{"compound": "BNdPt2", "space_group": "P6_222, #180", "method": "isotropic Eliashberg theory in r²SCAN", "isotropic Eliashberg T_c [K]": 0.0}
{"compound": "chalcopyrite GeMgP2", "method": "HSE06, on the structure from r²SCAN+rVV10, of the electrons alone, at long wavelengths", "HSE06 refractive index": 2.821, "optical birefringence from the HSE06 hybrid functional": 0.083}
{"compound": "InMg2Sr3", "space_group": "P-3m1, #164", "method": "r2SCAN", "volume per atom [Å^3/atom]": 35.2}
{"compound": "(100) AlBiCl4Te surface", "space_group": "I-4, #82", "method": "r²SCAN+rVV10", "surface formation energy [J/m^2]": 0.23}
{"compound": "tetragonal BiOBr", "space_group": "P4/nmm", "method": "r²SCAN+rVV10", "lattice thermal conductivity along the a axis at room temperature from the Boltzmann transport equation with r2SCAN [W/mK]": 4.88, "κ_L along b at room temperature (r2SCAN, phonon BTE) [W/mK]": 4.88, "lattice thermal conductivity along the c axis at room temperature (BTE, r2SCAN) [W/mK]": 0.96, "phonon mean-free-path at a normalised accumulated thermal conductivity of 0.5 at room temperature (Peierls–Boltzmann equation, r²SCAN) [nm]": 19.9, "isotopically pure average lattice thermal conductivity at room temperature (r2SCAN, BTE) [W/mK]": 3.59, "r2SCAN+rVV10 four-phonon scattering fraction for heat-carrying modes at room temperature [%]": 13}
{"compound": "Mn4Nb2O9", "space_group": "P-3c1, #165", "method": "Meep, on r²SCAN with the gap of HSE06", "WGP extinction ratio at 248 nm [dB]": 9.9, "248 nm transmittance as a wire-grid polarizer [%]": 64}
{"compound": "Fe2Li4O10Si3", "space_group": "C2/c, #15", "method": "r²SCAN+U", "volume per atom [Å^3/atom]": 10.9}
{"compound": "Sc5Pt4Hg", "space_group": "R-3m", "method": "r2SCAN", "B_0 [GPa]": 135}